First-principles data

Cd5OS4 (space group I-4m2)
functional: MACE-MPA-0 (machine-learned potential)
B0: 58 GPa

rock-salt GaP (space group Fm-3m)
functional: GFN1-xTB (tight binding)
B0: 81 GPa
lab value: GaP (zincblende, F-43m): bulk modulus = 90 GPa (300 K)

Co6RhNi (space group Pmm2, no. 25)
functional: MACE-MPA-0 (machine-learned potential)
B0: 206 GPa

Hf2CrAg (space group P4/mmm)
functional: MACE-MPA-0 (machine-learned potential)
B0: 103 GPa

SrYLuF8 (space group C2/c, no. 15)
functional: PET-MAD-S 1.6 (machine-learned potential)
B0: 92 GPa

FeCo2Zn (space group Fm-3m)
functional: HSE
B0: 122 GPa

ZnPbTeO6 (space group P312, no. 149)
functional: PET-OMat-S (machine-learned potential)
B0: 112 GPa

NaBaCoH6 (space group F-43m, no. 216)
functional: PET-OMat-S (machine-learned potential)
B0: 34 GPa

CsZn2I5 (space group C2, no. 5)
functional: GGA-PBEsol
B0: 8 GPa

ordered MnRu2Si0.5Ge0.5 (space group P4/mmm, no. 123)
functional: HSE
B0: 235 GPa

Co3Ag3Cu (space group Cm, no. 8)
functional: EAM (force field)
B0: 137 GPa

PdNi2AuIn2 (space group Cmmm, no. 65)
functional: PET-OMat-S (machine-learned potential)
B0: 105 GPa